Task: estimate the DFT-HSE06 result for TiMnYO$_{4}$F (space group Pnma, No. 62).
Answer: formation enthalpy -3.18 eV per atom